Task: estimate the DFT-PBEsol result for the band of the O-H stretch of OH bonded to Hf (the 2nd highest in wavenumber of 3 such; one mode per cell) at the reacting site before the step Hf-O-H* + SiMe3(NMe2) → Hf-O-SiMe3* + HNMe2 (earlier: HfCl4 binds at O-H and loses Cl as HCl, then H2O replaces the grafted group's Cl with OH, releasing HCl (three times)) on α-cristobalite SiO2(101) slab bearing 4.9 single silanols (≡Si-OH) per square nanometer of surface (slab model with a cell area of 1.6 nm²) (remark: not checked against measurements).
Answer: infrared intensity per cell for polarization perpendicular to the surface 1.0 km/mol

Task: estimate the HSE06 on r²SCAN geometries result for Ta_Si at the 90° Shockley partial in silicon (space group Fd-3m, No. 227) (Burgers vector 1/6⟨112⟩, line along ⟨110⟩, glide plane (111), core structure: glide set, with the single-period reconstruction, one defect per 15.4 Å of line) (remark: not checked against measurements).
Answer: thermodynamically stable defect charge state at the core, midgap Fermi level 0.00 e, lowest-formation-energy charge state in the bulk crystal, EF at midgap 0.00 e, core-site defect level (+1/0) above bulk Ev 0.32 eV, core-site defect level (0/-1) above bulk Ev 0.67 eV, charge transition level ε(+1/0) in the bulk, relative to the VBM 0.36 eV and charge transition level ε(0/-1) in the bulk, relative to the VBM 0.81 eV

Task: estimate the r²SCAN+rVV10 result for an isolated slab with 8 metal-atom layers built from bulk antipolar Pbca HfO2 in the (210) orientation (Miller indices referred to a 10.0 × 5.2 × 5.0 Å cell, 3 H2O adsorbed per 73 Å² surface cell on each side) (remark: not checked against measurements).
Answer: interlayer separation Δz between cation planes 1 and 2 (plane 1 at the surface, two-face average) 1.504 Å, interlayer separation Δz between cation planes 2 and 3 (plane 1 at the surface, two-face average) 2.081 Å, interlayer separation Δz between cation planes 3 and 4 (plane 1 at the surface, two-face average) 1.539 Å and interlayer separation Δz between cation planes 4 and 5 (plane 1 at the surface, two-face average) 2.067 Å

Task: estimate the DFT-PBEsol result for the band of the antisymmetric Al-O stretch of O bonded to three Al and Hf (mixed with the Al-O stretch of O bonded to three Al and Hf; Hf-O stretch of O bonded to three Al and Hf; the lower in wavenumber of 2 such; one mode per cell) at the reacting site before the step HfCl3* → HfCl2* + Cl* (earlier: HfCl4 dissociates at its bond to Cl) on pristine α-Al2O3(0001) (slab model with a cell area of 1.4 nm²) (remark: not checked against measurements; other bonds also changed, which the equation doesn't show; rough, from few k-points).
Answer: IR intensity per cell summed over both in-plane directions 220 km/mol